Simulation summary

- CaMn2F8 (space group I422, No. 97): DFT-r2SCAN computed band gap on the k-point mesh, which may exceed the true gap (0 if below 0.1 eV) 3.02 eV